Computed values

HSE06 hybrid DFT gives the Ni interstitial (Ni_i) in zincblende AlAs a d_min(Ni–As), q = +1 of 2.48 angstrom and a d_min(Ni–As), q = 0 of 2.39 angstrom. ωB97M-V//ωB97X-D3(BJ) gives the gas-phase dissociation GeH(OMe)3⁺ → Ge(OMe)3⁺ + H (remark: not checked against measurements) a dissociation energy D_0 of 1.10 eV. HSE06 on r2SCAN+rVV10 geometries predicts that layered hexagonal Al0.83Sc0.17N kept flat, O substituting on 12.5% of the anion sites, with vacancies on 4.17% of the cation sites compensating (unstressed, disorder represented by a single Al38Sc8N42O6 quasirandom cell) (remark: not checked against measurements) has an E − Ewz of 125.4 meV per formula unit. optB88-vdW//rev-vdW-DF2 gives SiH4 adsorbed on Ni/Si-terminated NiSi(111) precovered with 1.9 acac per nm² (1.54 nm² cell, acac: acetylacetonate) (remark: the same calculation in rev-vdW-DF2 missed its lab check on clean surfaces) a ΔE_ads (negative for stable adsorption) of -0.39 eV. r2SCAN meta-GGA predicts that a freestanding 2.32-nm-thick (110)-oriented thin film of RuAl in Pm-3m (11 ML thick) (remark: magnetic here, unlike the bulk, perhaps spuriously) has a relaxed interlayer distance between layers 1 and 2 from the top of 2.093 angstrom, a relaxed interlayer distance between layers 2 and 3 from the top of 2.100 angstrom and a relaxed interlayer distance between layers 3 and 4 from the top of 2.110 angstrom. PBE0-D3(BJ) predicts that the gas-phase reaction Ge(NEtMe)4 + H2O → Ge(NEtMe)3(OH) + HNEtMe (remark: not checked against measurements; the barrier from the reactants' complex may be much higher) has a ΔH^‡ at 298 K for one step, referenced to isolated reactants of 68.6 kJ/mol and an entropy of the transition state relative to the separated reactants at 298 K and 1 bar, single step of -152 J/(mol K). r2SCAN-D4//rev-vdW-DF2 predicts that solid Hf(C12H20N)(C7H7) (C12H20N has SMILES CC(C)(C)c1ccc(C(C)(C)C)[n-]1, C7H7 has SMILES C1=CC=C[CH-]C=C1) (hypothetical molecular crystal, P21/c, primitive cell containing 4 f.u., structure prototype: the Zr analog) (remark: the same calculation in rev-vdW-DF2 missed its lab check on differences between like compounds) has an E_sub (no ZPE or thermal corrections) of 105.4 kJ/mol, a ΔH_sub(298 K) estimated as ΔE_static − 2RT of 100.4 kJ/mol and a van der Waals (D4) contribution to the static-lattice sublimation energy of 70.4 kJ/mol. r2SCAN+rVV10 gives the reaction O(surface) + 2 HF(g) → 2 F(surface) + H2O(g) on rearranged form of bare β-Ga2O3(010), after replacing 7.3 O per nm² by 2 F each (1.37 nm² cell) (remark: not checked against measurements; a rebuilt layer, which a real surface needn't reach) a mean reaction energy between zero coverage and this coverage of -2.02 eV and a ΔEr averaged over the coverage interval starting at 5.1 nm⁻² and ending at this coverage of -1.30 eV. HSE06 hybrid DFT predicts that a vacant O site (VO) in HfZrO4 in Pc (polar orthorhombic phase, Hf and Zr in alternate (001) planes, charge -1, spin 1/2, on the O site with 2 Hf and 2 Zr at a mean 2.19 Å, about C1 symmetry, nucleus: O with 2 Hf at 2.11 to 2.23 Å and 2 Zr at 2.15 to 2.25 Å, 2.15 Å from the atom with the most spin) has a principal component of A(¹⁷O) with the smallest absolute value of -1.30 MHz, a principal component of A(¹⁷O) with the second-largest magnitude of -1.45 MHz, a ¹⁷O HFC principal value Aii (greatest in magnitude) of -8.41 MHz and a core correction A1c to the ¹⁷O Fermi-contact hyperfine coupling of 0.79 MHz. r2SCAN on r2SCAN+rVV10 geometries predicts that the reaction Si-O + H2O → Si-OH + H-O of one molecule with one Si-O bond in Al2SiO5 with an amorphous structure (lowest obtained in a survey of bonds of the same type) (remark: barely checked against measurements; a learned potential made the glass; probably about 0.2 eV too low, to judge by coupled cluster on molecules; the search is unsure in glasses with a metal; the attacked bond doesn't fully break) has an ETS (vs. free gas + empty glass) of -0.21 eV. DFT-LDA gives rutile TiO2 with 4 Ga for Ti and 4 Sb for Ti in 8 formula units (lowest arrangement found, stress-free, space group P-421m, the ideal rutile cell's axes a ≤ b) (remark: the same calculation in r2SCAN+rVV10 missed its lab check; undoped rutile TiO2 comes out much too soft) a soft phonon frequency for polarization along a of 251 cm⁻¹, a frequency of the b-polarised soft phonon of 251 cm⁻¹, a soft-mode frequency (E ∥ c) of 323 cm⁻¹, a Δε_soft/ε_ion along a of 0.64, a soft-mode fraction of the ionic dielectric constant along b of 0.64 and a proportion of the ionic dielectric response along c arising from the soft phonon of 0.15. optB88-vdW//r2SCAN+rVV10 predicts that tetrakis(dimethylamido)hafnium adsorbed on a full inhibitor layer of benzenethiol (bound by PhSH → C6H5* + S* + ½ H2; 2.0 per nm²), less one molecule per cell, on W (110), bare (1.48 nm² supercell) (remark: not checked against measurements) has an adsorption energy for molecular (undissociated) adsorption, negative if favourable of -1.42 eV. DD-PBE0 gives one N atom replacing one O atom in amorphous Ga-Zn oxide (Ga:Zn atomic ratio 1:5) (oxygen position formerly bound to gallium (1.82 Å) and zinc (1.94, 2.07, 2.11 Å), electron chemical potential at the CBM, atomic references ½N2 and ½O2) (remark: a learned potential made the glass; not checked against measurements, and a related check on crystals missed; a single hole may be bound too weakly; one site in one model) a defect formation energy, q = 0 of 4.87 eV. RPBE//rev-vdW-DF2 predicts that the splitting of adsorbed SiH2N(C(CH3)(NCH3))(CH3) into surface-bound SiH2 and N,N'-dimethylacetamidinate fragments on the (111) face of copper (Me-amd: N,N'-dimethylacetamidinate) has an intrinsic activation energy of the surface step, from the adsorbed reactant of 0.88 eV. ωB97M-V//ωB97X-D3(BJ) predicts that the gas-phase dissociative ionization e⁻ + CuCl(NH3) → CuCl + NH3⁺ + 2 e⁻ (remark: not checked against measurements) has a reaction threshold energy from thermochemistry at 0 K of 11.84 eV. rev-vdW-DF2//r2SCAN+rVV10 predicts that dicobalt hexacarbonyl tert-butylacetylene adsorbed on 4H-SiC(0001), with one H on each top Si atom (coverage 0.64 per nm², intact) (remark: not checked against measurements) has a binding energy to the surface (negative if bound) of -0.58 eV. r2SCAN+rVV10 gives h-BN-like GaN with 16.7% Y substitution on the cation sublattice, layers constrained to be planar (wz (0001) in-plane lattice, ε∥ = +1%, 1 SQS, Ga40Y8N48) an effective coordination number of Ga of 3.2, a mean bond length around Ga of 1.886 angstrom, an effective coordination number of Y of 4.3, a mean bond length around Y of 2.202 angstrom, an effective coordination number of N of 2.9 and a mean bond length around N of 1.903 angstrom. optB88-vdW//rev-vdW-DF2 gives N2 adsorbed on the Pt(111) surface (remark: the same calculation in rev-vdW-DF2 missed its lab check on binding energies) a Gibbs free energy change on adsorption (harmonic) at 200 °C and 10 Pa of 0.81 eV, a Gibbs free energy change on adsorption (harmonic) at 300 °C and 10 Pa of 1.02 eV and a Gibbs free energy change on adsorption (harmonic) at 400 °C and 10 Pa of 1.24 eV. PBE0-D3(BJ)//ωB97X-D3(BJ) gives gaseous SiHF2Br (name: bromodifluorosilane) a first vertical ionization energy of 11.62 eV and an AIE of 11.13 eV. rev-vdW-DF2 gives Zn3N2 in Ia-3 (remark: not checked against measurements) a formation free energy at 200 °C including harmonic vibrational contributions, with solid Zn and N2 gas at 1 bar as reference states of 0.212 eV atom⁻¹, a formation free energy at 300 °C including harmonic vibrational contributions, with solid Zn and N2 gas at 1 bar as reference states of 0.250 eV atom⁻¹ and a formation free energy at 400 °C including harmonic vibrational contributions, with solid Zn and N2 gas at 1 bar as reference states of 0.286 eV atom⁻¹. ωB97M-V//ωB97X-D3(BJ) predicts that the dipolar dissociation (DD) channel e⁻ + SnClBr3 → Br⁻ + [SnClBr2]⁺ + e⁻ (gas phase) (remark: not checked against measurements) has a reaction threshold energy from thermochemistry at 0 K of 8.06 eV. binary-encounter-Bethe (BEB) theory on Hartree-Fock orbitals with an ωB97M-V threshold gives gaseous Mo(NtBu)Me (name: (tert-butylimido)(methyl)molybdenum) (remark: not checked against measurements; Hartree-Fock's electronic state may differ from DFT's) a Maxwell-averaged electron ionisation rate coefficient ⟨σv⟩ at Te = 2 eV of 8.2e-16 m³/s, a Maxwell-averaged electron ionisation rate coefficient ⟨σv⟩ at Te = 3 eV of 5.2e-15 m³/s, a Maxwell-averaged electron ionisation rate coefficient ⟨σv⟩ at Te = 5 eV of 3e-14 m³/s and a Maxwell-averaged electron ionisation rate coefficient ⟨σv⟩ at Te = 10 eV of 1.5e-13 m³/s. r2SCAN meta-GGA gives a vacant As site neighboring C replacing As (VAs–CAs) in zincblende GaAs (charge 0, atom: C with 4 Ga at 1.98 to 2.07 Å, part of the defect) a ground-state Bader charge of C of -1.25 e. harmonic transition-state theory on r2SCAN+rVV10//rev-vdW-DF2 gives SiCl3N(C(CH3)(NCH3))(CH3)_ads → SiCl2N(C(CH3)(NCH3))(CH3)_ads + Cl_ads on IrSi(011) (Si termination, b < a < c) (remark: the same calculation in rev-vdW-DF2 missed its lab check on barriers; DFT didn't follow the whole path) a log10 of the reverse reaction rate per site in s⁻¹ at unit coverages and 300 °C of -11.8 and a log10 of the reactive sticking probability at 300 °C of 0.0. RPBE gives diffusion of the Si self-interstitial in bulk C11b MoSi2 (remark: not checked against measurements) an E_mig of 0.38 eV. HSE06 hybrid DFT gives Ga on Ge's site in GeSi3 in P-4m2 (an ordered alloy) (remark: this method missed its lab check) a maximum stable charge state of 0.00 e and a lower end of the stable charge-state range of -1 e. rev-vdW-DF2 gives MoO2(HBr)(NH)Br adsorbed on Mo/N-terminated β-Mo2N(001) (remark: some starts fell apart, so it may be short-lived) a shortest molybdenum-molybdenum bond from adsorbate to surface of 2.67 angstrom, a shortest Br–Mo bond length between adsorbate and surface of 2.59 angstrom, a shortest N–Mo bond length between adsorbate and surface of 2.01 angstrom, a shortest O–Mo bond length between adsorbate and surface of 1.94 angstrom, a longest molybdenum-bromine bond length in the adsorbate of 3.01 angstrom and a bromine–hydrogen bond length in the adsorbate of 1.47 angstrom. r2SCAN+rVV10 gives pseudomorphic Pd on Mg(0001) a lattice misfit of the film to the substrate, relative to the film's own fcc (111) (positive = film under tensile strain) of 15.5 %. LC-ωPBE-D3(BJ)/SMD//B3LYP-D4 gives the aqueous cleavage of the B-O bond of B(OH)2-OPO(OH)2 (a cluster model of borophosphosilicate glass) by water (helped by H3PO4) (3 additional explicit water molecules, 1 M etchant, associative mechanism) (remark: this method missed its lab check; in ωB97M-V/SMD it lies below a neighboring minimum, so is no barrier from that side) a ΔG(separated reactants → TS2) at 25 °C (H transfer) of -7.4 kJ/mol. r2SCAN molecular dynamics predicts that the recoil ejection of Si from the surface of NH2- and NH-containing a-Si3N4 in a rearranged atomic configuration (1.16 nm² slab at 0 K, Si launched at 19.35 eV along the outward normal from 3.29 Å below the top atom, 4 bonds to substrate N, single run) (remark: a learned potential made the glass) has a force on Si at 46.57 fs (positive back toward the surface) of 2.82 eV/Å, a force on Si at 58.57 fs (positive back toward the surface) of 1.57 eV/Å, a force on Si at 73.53 fs (positive back toward the surface) of 0.53 eV/Å and a force on Si at 89.9 fs (positive back toward the surface) of 0.25 eV/Å. LAK on r2SCAN geometries gives an O atom (bonded to 4 In at 2.16 to 2.32 Å) (the lower in coupling of 2 such) in amorphous InZnO_x (In/Zn = 5/1) (pristine structure from quench run 2) (remark: such values missed their lab check; a learned potential made the glass) a NQCC C_Q for ¹⁷O of -2.80 MHz. PBE0-D3(BJ)//ωB97X-D3(BJ) predicts that the process AlH(CF3)(g) + e⁻ → Al(CF3)(g) + H⁺(g) + 2e⁻ (remark: not checked against measurements) has a reaction threshold energy from thermochemistry at 0 K of 15.56 eV.